{"formula": "wurtzite AlN", "case": "zirconium substituting for aluminum neighboring oxygen substituting for nitrogen, q = -1, S = 1/2, approximate Cs symmetry", "xc": "HSE", "spin population summed over all Al atoms [electrons]": 0.26, "spin population summed over all N atoms [electrons]": 0.23, "spin population summed over all O atoms [electrons]": 0.01, "spin population summed over all Zr atoms [electrons]": 0.51}
{"formula": "corundum (Al2O3)", "case": "germanium substituting for aluminum neighboring calcium substituting for aluminum, q = -1, S = 1/2, approximately C3 symmetry", "xc": "PBEsol on HSE06 geometries", "remark": "this charge is never the stable one", "spin population summed over all Al atoms [electrons]": 0.03, "spin population summed over all Ca atoms [electrons]": 0.00, "spin population summed over all Ge atoms [electrons]": 0.37, "spin population summed over all O atoms [electrons]": 0.60}